* KBaP (F-43m): SOGGA Poisson's ratio (Hill average) 0.300, longitudinal speed of sound in a polycrystal 3.643 km/s, transverse speed of sound in a polycrystal 1.947 km/s, elastic Debye temperature 197.3 K
* FeAl (Pm-3m): DFT-r2SCAN (remark: doubtful: it relaxed to a cell whose proportions differ from the given one's by over 8%) net magnetic moment 0.97 μB/atom
* CoAgK2Cl6 (P-3m1): DFT-PBEsol lowest optical phonon at the zone centre (negative if imaginary) 21.98 cm⁻¹
* CuV7 (I4/mmm): DFT-PBEsol volume 12.8 Å³/atom
* Y3AlTe6 (R-3): DFT (LDA) calculated band gap 0.45 eV
* TiKSe2 (C2/c): DFT-HSE06 net magnetic moment 0.25 μB/atom
* ZrP2O6Cl2 (P-3m1): SevenNet-0+D3(BJ) (machine-learned potential) elastic constant C44 26.43 GPa, Poisson's ratio (Hill average) 0.186
* Mg5Na (P6/mmm), on the lattice of SrMg5: DFT-r2SCAN elastic constant C33 68.56 GPa, elastic constant C44 21.42 GPa, Poisson's ratio (Hill average) 0.178, longitudinal speed of sound in a polycrystal 5.877 km/s, transverse speed of sound in a polycrystal 3.676 km/s, elastic Debye temperature 397.6 K
* NaClF (I4/mmm), +0.8% biaxial strain in the (110) plane: DFT-HSE06 volume 18.0 Å³/atom
* Hf4Ti2SiGe3 (Amm2), +2.4% uniaxial strain along [100]: DFT-PBEsol density of states within about 0.2 eV of the Fermi level 0.905 states/eV per atom, energy relative to the unstrained cell 5.485 meV/atom, uniaxial stress, positive in tension 4.077 GPa
* MoV3Nb2 (R-3m), -3% biaxial strain in the (0001) plane, other dimensions held: r2SCAN+SOC energy relative to the unstrained cell 42.39 meV/atom, mean in-plane stress, positive in tension -15.42 GPa
* ZrGe (Pnma), at 4 GPa: OFR2 density of states within about 0.2 eV of the Fermi level 0.233 states/eV per atom